Computed values

Calculations on Ta6Rh5Pd in Immm with DFT-r2SCAN yield a wavelength (dip in reflectance) of 700 nm and a reflectance (dip in reflectance) of 54 %.